| Crystal | Space group | Functional | Result |
|---|---|---|---|
| MgMn2F6 | R-3 | r²SCAN+U | elastic constant (C11) 39.9 GPa; elastic constant (C12) 20.6 GPa; elastic constant (C13) -3.4 GPa; elastic constant (C33) 59.8 GPa; elastic constant (C44) 18.3 GPa; elastic constant (C14) 5.0 GPa |
| orthorhombic CaZrO3 | Pnma | r2SCAN meta-GGA | elastic constant (C11) 311 GPa; elastic constant (C12) 91.2 GPa; elastic constant (C13) 118 GPa; elastic constant (C22) 293 GPa; elastic constant (C23) 90.8 GPa; elastic constant (C33) 269 GPa |
| monoclinic Ba4Ni3C5 | C2/m | r2SCAN meta-GGA | elastic constant (C44) 20.1 GPa; elastic constant (C55) 44.7 GPa; elastic constant (C66) 5.5 GPa; elastic constant (C15) 3.6 GPa; elastic constant (C25) 2.5 GPa; elastic constant (C35) -9.3 GPa |
| delta-Cu7In3 | - | r2SCAN meta-GGA | elastic constant (C11) 189 GPa; elastic constant (C12) 84.3 GPa; elastic constant (C13) 81.9 GPa; elastic constant (C22) 192 GPa; elastic constant (C23) 78.3 GPa; elastic constant (C33) 194 GPa |
| rhombohedral CuZnTe2 | R3m | r²SCAN+rVV10 | elastic constant (C11) 86.4 GPa; elastic constant (C12) 45.8 GPa; elastic constant (C13) 40.9 GPa; elastic constant (C33) 91.8 GPa; elastic constant (C44) 13.0 GPa; elastic constant (C14) -5.9 GPa |
| Sr3LaTe4 | Cmmm | r²SCAN+rVV10 | elastic constant (C11) 72.7 GPa; elastic constant (C12) 10.4 GPa; elastic constant (C13) 43.1 GPa; elastic constant (C22) 105 GPa; elastic constant (C23) 10.4 GPa; elastic constant (C33) 73.3 GPa |
| monoclinic Ag5BiS5 | C2/m | r2SCAN meta-GGA | elastic constant (C44) 14.2 GPa; elastic constant (C55) 18.8 GPa; elastic constant (C66) 15.3 GPa; elastic constant (C15) 0.8 GPa; elastic constant (C25) 4.6 GPa; elastic constant (C35) 11.5 GPa |
| monoclinic Zr2Pd3Cu2 | C2/m | r2SCAN meta-GGA | elastic constant (C44) 90.8 GPa; elastic constant (C55) 56.6 GPa; elastic constant (C66) 75.9 GPa; elastic constant (C15) -14.3 GPa; elastic constant (C25) -1.2 GPa; elastic constant (C35) 11.1 GPa |